Relaxed structures from a DFT study of interstitial H in amorphous In-Sn-Zn oxide (In:Sn:Zn = 1:1:1)

They can include metastable forms and reference structures, such as a clean host or a free molecule. Learned potentials proposed many of the starting structures, and made any amorphous part.

A periodic cell (HIn20O90Sn20Zn20, charge -1), relaxed in r2SCAN:
151
Lattice="12.4666 0 0 0 12.4666 0 0 0 12.4666" pbc="T T T"
In 11.982 1.981 0.007
O 2.922 12.455 0.038
Sn 5.512 3.121 0.147
O 4.403 9.267 0.167
O 7.191 9.658 0.298
Sn 10.152 11.007 0.284
O 11.374 5.373 0.408
Zn 1 5.67 0.456
O 8.93 6.685 0.72
Sn 10.925 7.396 0.805
O 5.796 12.126 0.832
H 3.185 0.451 0.866
Zn 1.133 11.708 0.926
In 8.806 1.568 1.1
Zn 2.247 2.674 1.064
O 0.547 7.598 1.051
O 4.107 2.135 1.216
O 10.49 2.794 1.195
O 5.329 4.827 1.233
Zn 7.823 8.139 1.297
O 8.653 11.834 1.332
O 10.214 9.262 1.391
O 0.871 1.17 1.518
O 6.788 2.168 1.484
O 1.811 4.479 1.738
Zn 3.583 5.539 1.699
O 1.959 10.267 1.976
Sn 6.892 10.821 1.989
O 3.122 7.485 2.081
In 10.337 4.618 2.169
Zn 6.852 5.397 2.168
Sn 5.354 1.015 2.449
O 6.511 7.195 2.561
Zn 4.809 8.199 2.598
O 8.292 4.359 2.656
O 10.703 6.648 2.747
O 5.033 10.092 2.705
Sn 1.4 8.338 2.754
O 3.569 0.274 2.899
O 7.905 9.385 2.97
O 8.884 1.43 3.268
Zn 9.875 9.656 3.32
O 11.938 4.015 3.444
Sn 3.292 10.896 3.45
O 11.594 12.078 3.37
In 0.727 1.077 3.616
O 6.531 12.158 3.559
Sn 1.389 4.655 3.725
O 12.139 9.012 3.662
O 5.489 2.505 3.834
O 0.885 6.614 3.804
O 2.103 2.683 3.942
O 3.434 4.947 3.869
In 7.658 2.928 4.059
O 2.531 9.161 4.247
In 7.223 7.971 4.433
Sn 10.084 0.443 4.492
Sn 11.486 7.233 4.566
Zn 12.448 10.723 4.572
O 1.656 11.868 4.6
O 5.018 7.947 4.725
O 9.513 11.008 4.72
O 9.676 8.19 4.839
Sn 3.892 3.078 4.867
O 11.708 1.673 5.016
O 9.435 3.513 5.12
Zn 4.272 6.184 5.129
Sn 11.401 3.674 5.377
O 4.263 10.947 5.357
Zn 6.295 11.232 5.354
O 0.841 4.428 5.742
O 10.838 5.682 5.727
O 7.213 6.388 5.866
Sn 3.68 9.012 5.908
O 7.257 9.467 5.964
O 7.057 3.024 6.074
O 4.657 4.513 6.089
O 9.214 0.944 6.283
O 3.613 1.709 6.299
O 0.074 7.559 6.308
In 9.462 9.636 6.377
O 11.756 10.279 6.37
Zn 9.095 6.088 6.467
O 3.245 7.108 6.527
In 2.635 12.231 6.459
O 2.178 9.976 6.879
Sn 8.911 2.878 7.008
Sn 6.362 4.686 7.162
O 10.931 3.238 7.333
O 6.429 11.866 7.279
In 0.501 5.719 7.381
O 0.868 0.528 7.643
In 6.828 8.058 7.569
Sn 0.568 9.029 7.587
Zn 8.172 0.065 7.716
O 8.335 4.72 7.712
O 8.944 7.8 7.663
O 4.79 9.081 7.673
In 11.506 11.674 7.892
Zn 4.204 2.312 8.036
O 9.425 10.999 7.965
O 5.692 6.397 8.174
O 3.679 11.977 8.303
In 12.314 2.245 8.541
O 5.72 3.33 8.516
Sn 3.697 7.082 8.488
O 1.609 7.378 8.482
O 1.041 3.918 8.582
Sn 5.328 10.859 8.593
O 8.37 1.907 8.727
O 11.399 8.86 8.771
O 11.691 6.001 8.998
O 0.556 10.678 9.036
O 11 0.689 9.161
In 10.129 7.343 9.329
O 6.93 9.469 9.258
O 2.901 2.09 9.438
O 3.45 5.296 9.385
In 1.919 12.277 9.541
Zn 8.601 10.46 9.695
Zn 6.862 2.729 9.957
Zn 0.686 7.027 10.213
O 4.208 7.848 10.242
Sn 2.214 3.894 10.254
O 9.362 5.632 10.264
O 8.132 12.241 10.335
Sn 9.531 1.308 10.38
O 11.161 2.787 10.549
O 5.274 11.084 10.598
In 12.062 9.686 10.715
In 11.238 4.841 10.763
O 1.395 8.694 10.909
O 0.878 5.261 11.021
O 9.972 10.152 10.977
Zn 3.58 1.444 11.148
In 4.731 5.739 11.085
O 5.556 1.628 11.156
O 6.482 4.304 11.228
In 5.908 8.962 11.174
O 11.212 7.675 11.271
Zn 6.583 -0.001 11.426
O 3.822 3.701 11.529
O 8.3 2.322 11.554
O 6.383 6.992 11.603
O 1.373 2.605 11.719
In 7.945 5.695 11.656
O 10.409 0.536 12.131
O 3.076 6.151 12.311
In 2.76 8.167 12.279
Zn 4.278 11.103 12.45
O 12.151 10.916 12.461

A periodic cell (HIn20O90Sn20Zn20, charge -1), relaxed in HSE06:
151
Lattice="12.4666 0 0 0 12.4666 0 0 0 12.4666" pbc="T T T"
In 11.97 1.985 0.02
O 2.926 0.005 0.087
O 4.361 9.312 0.091
Sn 5.486 3.126 0.15
O 7.15 9.639 0.301
Sn 10.167 11.005 0.278
O 11.355 5.375 0.413
Zn 0.984 5.68 0.469
O 8.912 6.695 0.713
Sn 10.911 7.396 0.811
O 5.82 12.142 0.816
H 3.206 0.454 0.91
Zn 1.142 11.705 0.911
In 8.795 1.554 1.104
Zn 2.242 2.671 1.059
O 0.527 7.602 1.074
O 4.108 2.144 1.235
O 10.466 2.792 1.193
O 5.323 4.82 1.255
Zn 7.801 8.137 1.313
O 8.653 11.821 1.298
O 10.218 9.269 1.391
O 0.846 1.174 1.532
O 6.781 2.175 1.477
O 1.815 4.489 1.749
Zn 3.573 5.547 1.677
O 1.943 10.269 2.005
Sn 6.877 10.818 1.967
O 3.116 7.501 2.078
In 10.335 4.614 2.174
Zn 6.843 5.386 2.193
Sn 5.364 1.017 2.44
O 6.509 7.189 2.589
O 8.297 4.36 2.684
O 10.7 6.648 2.741
Zn 4.795 8.194 2.657
O 5.017 10.092 2.671
Sn 1.4 8.34 2.764
O 3.593 0.261 2.894
O 7.884 9.396 2.97
O 8.881 1.408 3.275
Zn 9.854 9.662 3.323
O 11.94 4.029 3.443
Sn 3.296 10.895 3.448
O 11.602 12.081 3.415
O 6.523 12.145 3.531
In 0.729 1.074 3.626
Sn 1.389 4.655 3.73
O 12.161 9.002 3.684
O 5.493 2.483 3.846
O 0.884 6.61 3.802
O 3.419 4.939 3.9
O 2.098 2.687 3.958
In 7.676 2.916 4.064
O 2.556 9.158 4.24
In 7.214 7.98 4.439
Sn 10.089 0.451 4.508
Sn 11.49 7.229 4.558
Zn 12.463 10.719 4.594
O 1.677 11.883 4.615
O 5.015 7.952 4.742
O 9.521 11.02 4.729
O 9.694 8.2 4.841
Sn 3.898 3.077 4.855
O 11.709 1.689 5
O 9.453 3.484 5.117
Zn 4.268 6.179 5.154
O 4.263 10.942 5.347
Sn 11.403 3.679 5.367
Zn 6.294 11.237 5.352
O 0.824 4.441 5.744
O 10.82 5.678 5.683
O 7.217 6.394 5.85
Sn 3.678 9.024 5.916
O 7.272 9.456 5.964
O 7.088 3.039 6.067
O 4.688 4.496 6.077
O 9.224 0.95 6.291
O 3.607 1.738 6.3
O 0.052 7.532 6.319
Zn 9.097 6.108 6.447
In 9.466 9.643 6.369
O 11.758 10.269 6.391
O 3.256 7.125 6.538
In 2.637 12.253 6.47
O 2.158 9.947 6.87
Sn 8.932 2.884 7.007
Sn 6.391 4.696 7.141
O 10.953 3.231 7.317
O 6.459 11.854 7.281
In 0.491 5.703 7.395
In 6.831 8.065 7.57
Sn 0.558 9.003 7.583
O 4.812 9.101 7.649
Zn 8.196 0.075 7.749
O 0.87 0.506 7.654
O 8.355 4.728 7.685
O 8.941 7.803 7.675
In 11.524 11.664 7.909
Zn 4.197 2.404 8.025
O 9.452 10.987 7.959
O 5.691 6.403 8.129
O 3.679 11.931 8.27
In 12.34 2.23 8.514
O 5.757 3.365 8.503
Sn 3.698 7.06 8.48
O 1.607 7.35 8.469
O 1.024 3.913 8.608
Sn 5.339 10.86 8.569
O 8.403 1.946 8.733
O 11.419 8.797 8.788
O 11.683 5.965 9.006
O 0.534 10.633 9.025
O 11.008 0.708 9.137
In 10.133 7.305 9.317
O 6.928 9.458 9.257
O 2.931 2.165 9.437
O 3.446 5.295 9.39
In 1.933 12.167 9.584
Zn 8.605 10.45 9.684
Zn 6.868 2.755 9.965
Zn 0.685 7.011 10.202
O 4.21 7.848 10.201
Sn 2.212 3.894 10.274
O 9.363 5.628 10.285
O 8.145 12.254 10.26
Sn 9.551 1.308 10.375
O 11.142 2.784 10.573
O 5.31 11.11 10.559
In 12.046 9.655 10.718
In 11.237 4.829 10.777
O 1.37 8.67 10.924
O 0.872 5.255 11.034
O 9.971 10.161 10.98
Zn 3.561 1.377 11.094
In 4.711 5.747 11.091
O 5.527 1.65 11.156
In 5.884 8.966 11.155
O 6.499 4.305 11.269
O 11.182 7.671 11.286
Zn 6.612 0.049 11.388
O 8.277 2.236 11.559
O 3.815 3.762 11.56
In 7.929 5.734 11.643
O 6.356 6.996 11.569
O 1.353 2.619 11.732
O 10.426 0.527 12.12
O 3.067 6.192 12.306
In 2.739 8.19 12.292
Zn 4.305 11.151 12.404
O 12.151 10.9 12.456
